crystal, symmetry, case, functional, remark, result
monoclinic IrAl2, "C2/m, no. 12", -, r2SCAN meta-GGA, -, calculated energy gap 0.00 eV
chalcopyrite SnZnP2, -, -0.8% uniaxial strain along [001], DFT-LDA, -, softest optical mode frequency at q = 0 (negative if unstable) 83.56 cm-1
rhombohedral Zn2Hg2BeTe5, "R3m, no. 160", -, DFT (PBEsol), -, softest optical mode frequency at q = 0 (negative if unstable) 17.10 cm-1
orthorhombic AgLaSrSe3, "Cmcm, no. 63", -, DFT (PBEsol), -, lattice parameter a 4.238 Å; unit cell dimension b 13.66 Å; unit-cell parameter c 10.99 Å; volumetric mass density 5.963 g cm⁻³; average nearest-neighbor distance 2.755 Å
cubic NbO, "Pm-3m, no. 221", +1% uniaxial strain along [111], DFT (PBEsol), -, "density of states within about 0.2 eV of the Fermi energy 0.379 states/eV per atom; Drude plasma energy ħω_p averaged over directions 5.531 eV; bare in-plane plasma frequency ω_p,ab 5.547 eV; ħω_p,c 5.497 eV; bulk resistivity × MFP, directional mean 10.20 10⁻¹⁶ Ω m²; ρλ perpendicular to the c-axis 10.16 10⁻¹⁶ Ω m²"
monoclinic Sr2CoI6, "C2/m, no. 12", -, DFT (PBEsol), -, magnetization M 0.33 μB/atom
trigonal LaBa, "P-3m1, no. 164", -, HSE06 hybrid DFT, -, density of states within about 0.2 eV of the Fermi energy 1.272 states/eV per atom; Voigt–Reuss–Hill shear modulus 7.18 GPa; aggregate Young's modulus Y (VRH) 18.55 GPa; elastic constant C11 27.93 GPa; elastic constant C12 12.45 GPa; elastic constant C13 4.95 GPa
rhombohedral InY2P, "R-3m, no. 166", -, DFT (PBEsol), -, "elastic constant C33 97.26 GPa; elastic constant C44 43.54 GPa; Drude plasma energy ħω_p averaged over directions 3.700 eV; bare in-plane plasma frequency ω_p,ab 4.039 eV; ħω_p,c 2.905 eV; bulk resistivity × MFP, directional mean 19.05 10⁻¹⁶ Ω m²"
LaCuSnS3, P21/m, -2% biaxial strain in the (001) plane, r2SCAN meta-GGA, doubtful: it relaxed to a cell whose proportions differ from the given one's by over 8%, "elastic strain energy 2.677 meV per atom; average in-plane normal stress (+ tensile, − compressive) -0.887 GPa"
trigonal IrPbCsH6, "P3m1, no. 156", on the lattice of RbPbIrH6, r2SCAN meta-GGA, without LO-TO splitting, highest Γ-point phonon frequency 2102 cm-1
orthorhombic GaCu2Y2, "Cmmm, no. 65", -, r2SCAN meta-GGA, -, lattice parameter a 4.129 Å; unit cell dimension b 13.47 Å; unit-cell parameter c 3.570 Å; volumetric mass density 6.266 g cm⁻³; average nearest-neighbor distance 2.690 Å
orthorhombic Pd5NiHf3Mg3, "Cmm2, no. 35", -, HSE12s, -, average volume per atom 17.2 Å³ per atom
tetragonal CdRb2F2Cl2, "I4/mmm, no. 139", at 4.5 GPa, HSE06 hybrid DFT, -, average volume per atom 21.6 Å³ per atom
tetragonal CaBaH2N2, "I41md, no. 109", -, DFT (PBEsol), -, E_form -0.70 eV per atom
rhombohedral SrGeS2, "R-3m, no. 166", -, r2SCAN meta-GGA, without LO-TO splitting, highest Γ-point phonon frequency 256 cm-1
rhombohedral Cu3IrHgMg, "R3m, no. 160", -, HSE06 hybrid DFT, -, density of states within about 0.4 eV of the Fermi energy 0.302 states/eV per atom; maximum zone-centre phonon frequency ω_max of the modelled cell 304.2 cm-1; formation energy referenced to the R-3m phases of Mg2IrCu3 and Hg2IrCu3 -36.41 meV per atom
cubic V4NbSc, "F-43m, no. 216", -, HSE12, "doubtful: the average over energy may be far from the value at the Fermi level itself, and can even change the other way", density of states within about 0.2 eV of the Fermi energy 1.105 states/eV per atom
monoclinic V2TaN, "C2/m, no. 12", -, r2SCAN+SOC, -, E_form -0.84 eV per atom
rhombohedral BeCs4As2, "R-3m, no. 166", on the lattice of Cs4BeP2, HSE06 hybrid DFT, -, calculated lowest direct band-gap energy E_dir 2.006 eV
cubic CoNb3, "Fm-3m, no. 225", -, AM05+SOC, -, density of states within about 0.2 eV of the Fermi energy 0.881 states/eV per atom
monoclinic AlB3PNAs2, "Cm, no. 8", -, r2SCAN+SOC, -, density of states within about 0.4 eV of the Fermi energy 0.050 states/eV per atom
trigonal LaBaNaBr6, "P3, no. 143", -, MACE-MPA-0 (machine-learned potential), -, softest optical mode frequency at q = 0 (negative if unstable) 51.69 cm-1
tetragonal In2Cu2AuPdZr2, "P-4m2, no. 115", -, revTPSS, -, E_form -0.46 eV per atom
trigonal Mo2TiCN2, "P3m1, no. 156", -, r2SCAN+rVV10, "doubtful: the cells may be in different spin or electronic states, so their differences needn't come from the stated change", density of states within about 0.2 eV of the Fermi energy 0.238 states/eV per atom
Sr2AlO3H, I4mm, -3% biaxial strain in the (110) plane, r2SCAN meta-GGA, without LO-TO splitting, highest Γ-point phonon frequency 1027 cm-1
CrAg3S4, P-43m, -, r2SCAN meta-GGA, -, density of states within about 0.2 eV of the Fermi energy 0.555 states/eV per atom; spin polarization near E_F 49.66 %; highest spin moment of any atom 1.760 Bohr magnetons
orthorhombic BiIn2SbO8, "Immm, no. 71", -, MACE-MPA-0 (machine-learned potential), without LO-TO splitting, highest Γ-point phonon frequency 666 cm-1
hexagonal CuLaGe, "P-6m2, no. 187", -, mBEEF, -, average volume per atom 21.8 Å³ per atom
monoclinic PbZnLiNaSe4, "Pc, no. 7", -, DD-r2SCANH, -, calculated lowest direct band-gap energy E_dir 1.903 eV
rhombohedral PtLiF6, "R-3, no. 148", -, OFR2, doubtful: it includes the strain energy of another functional's geometry, E_form -1.56 eV per atom
trigonal V2Ti4CN5, "P3m1, no. 156", -, DFT-LDA, -, density of states within about 0.4 eV of the Fermi energy 0.446 states/eV per atom
TaNbMo2, Fm-3m, -, r2SCAN meta-GGA, -, E_form -0.16 eV per atom